BaPbTi2O6 (space group Pmm2, orthorhombic); PBEsol+U (remark: doubtful); orientationally averaged effective hole mass (harmonic average): 0.890 m0